Computed values

* Rb2LiNbTe4 (Fddd): r2SCAN+rVV10 shortest Nb–Te bond length 2.62 Å, shortest Li–Te bond length 2.72 Å, shortest Rb–Te bond length 3.77 Å